formula, symmetry, case, theory, "distance from the Pt atom to its nearest neighbour, Se (charge 0) [Å]", displacement of the Pt atom from the lattice site (charge 0) [Å], "distance from the Pt atom to its nearest neighbour, Se (charge -1) [Å]", displacement of the Pt atom from the lattice site (charge -1) [Å], "distance from the Pt atom to its nearest neighbour, Se (charge -2) [Å]", displacement of the Pt atom from the lattice site (charge -2) [Å]
tetragonal ordered Mg0.5Zn0.5Se, P-4m2, "Pt on the Zn site (Pt_Zn), ordered alloy", r2SCAN+rVV10, 2.48, 0.36, 2.44, 0.93, 2.43, 1.29